Calculated properties

Compound; Symmetry; System; Method; Remark; Result
Si; -; Si vacancy, spin magnetic moments of 1 and 0 μB in charge states +1 and 0, respectively; DD-r2SCAN; "the spin is unsure; a lower electronic state was found; may be wrong, to judge by measurements; such values missed their lab check"; "ħω_eff, charge state q = +1, along the +1/0 configuration coordinate 15 meV; E(q = 0, Req of q = +1) − E(q = 0, Req of q = 0) 0.50 eV; mean number of phonons emitted (Huang–Rhys factor) on relaxing in charge state 0 from the charge +1 geometry 36; ħω_eff, charge state q = 0, along the +1/0 configuration coordinate 14 meV; FWHM at 0 K of the luminescence from electron capture by a centre of charge +1 0.14 eV"
monoclinic HfO₂; P2₁/c; Br at the O position, O site in a shell of 3 Hf, mean radius 2.08 Å, charge states +2 and +1 with net moments of 1 μB and 0 μB respectively; HSE06; "it has rearranged away from the named sites; one charge is never the lowest (negative U); such values missed their lab check"; "ħω_eff, charge state q = +2, along the +2/+1 configuration coordinate 22 meV; E(q = +1, Req of q = +2) − E(q = +1, Req of q = +1) 1.44 eV; mean number of phonons emitted (Huang–Rhys factor) on relaxing in charge state +1 from the charge +2 geometry 53; ħω_eff, charge state q = +1, along the +2/+1 configuration coordinate 23 meV; FWHM at 0 K of the luminescence from electron capture by a centre of charge +2 0.54 eV"